intermetallic Pd3Ag3Sn2 [P-6m2] by DFT-HSE06 → computed bandgap energy 0.00 eV
BaHOI [P63mc], at 1.5 GPa by DFT-r2SCAN (remark: without LO-TO splitting) → maximum zone-center phonon frequency (no LO-TO splitting) 3727 1/cm
intermetallic VPt2Al [Fm-3m] by DFT-PBEsol (remark: doubtful: the cell is unstable against strain in DFT) → elastic stiffness c11 154.3 GPa, elastic stiffness c12 239.7 GPa, elastic stiffness c44 64.44 GPa
intermetallic BaPdSn2 [R-3m] by DFT-HSE06 (remark: without LO-TO splitting) → maximum zone-center phonon frequency (no LO-TO splitting) 156 1/cm
Na2NbO3F [I4mm] by r²SCAN+D3(BJ)-ATM (remark: doubtful) → effective mass of electrons 0.46 m₀
K2SCl4Br2 [I4/m] by DFT-PBEsol → elastic stiffness c33 19.98 GPa, elastic stiffness c44 5.83 GPa, Hill-averaged Poisson ratio 0.317, longitudinal sound speed in the polycrystalline material 2.794 km/s, transverse sound velocity v_t of the polycrystalline aggregate 1.447 km/s, elastic-constant Debye temperature T_D 161.4 K
Co2RhAl3 [P4/mmm] by r²SCAN+rVV10 → magnetization M 0.09 μ_B/atom
Ba2Br5 [Ibam] by PET-MAD-S 1.6 (machine-learned potential) (remark: without LO-TO splitting) → maximum zone-center phonon frequency (no LO-TO splitting) 164 1/cm
BaTaN3 (barium tantalum nitride) [Cmcm] by DFT-r2SCAN → m_h* (harmonic average over directions) 0.782 m₀, highest Γ-point phonon frequency of the simulation cell 1136 1/cm
ZrSi3C4 [P-4m2] by DFT-r2SCAN (remark: doubtful) → effective mass of electrons 0.51 m₀
KGdTe2 [R-3m], +1.6% uniaxial strain along [0001], other dimensions held by DFT-r2SCAN → lowest zone-center optical phonon frequency (negative if imaginary) 83.40 1/cm
GeSi5 [P3m1], at 1.5 GPa by GLLB-SC → computed bandgap energy 0.93 eV